Calculated properties

Calculations on Ba2 S4 Ta1 [I4/mmm] with r2SCAN+rVV10 yield a Ba 5d partial density of states at the Fermi level per eV per Ba atom of 0.092, a Ta 5d partial density of states at the Fermi level per eV per Ta atom of 1.25 and a S 3p partial density of states at the Fermi level per eV per S atom of 0.10.
With r2SCAN, we obtain for Ca1 Ga1 Mg1 Pt1 [C2/m] a R at λ = 450 nm of 56 %, a R at λ = 550 nm of 54 %, a R at λ = 633 nm of 61 % and a R at λ = 650 nm of 63 %.
With r2SCAN+U, we obtain for Cl10 Cs3 S1 U2 [I4/mmm] a U-site μ_spin magnitude (incl. SOC) of 1.37 μB and a total ms (with SOC) of 2.70 μB per formula unit.
With r2SCAN, we obtain for Al1 Cu4 La1 Sc2 [R-3m] an absolute value of eQV_zz/h at the scandium nucleus of 22.3 MHz, a highest ν_NQR(Sc) of 4.79 MHz, a main component Vzz of the EFG tensor at Al of -1.26 ×10²¹ V/m², an EFG asymmetry parameter η at the Al site of 0.00, an absolute value of eQV_zz/h at the aluminum nucleus of 4.47 MHz and a highest ν_NQR(Al) of 1.34 MHz.